Calculated properties

Al2O3/GaN(0001) interface with a nearby oxygen vacancy (4.8 Å into the amorphous Al2O3 from interface 1, the Ga face, (0001), of GaN against Al2O3, at a site bonded to 3 Al) was studied in r2SCAN meta-GGA (remark: one site in one model; a metastable level in HSE06; not converged with the cell's size; the same calculation in HSE06 missed its lab check), where its E(+1/0) − EV, with EV of GaN equals 1.13 eV.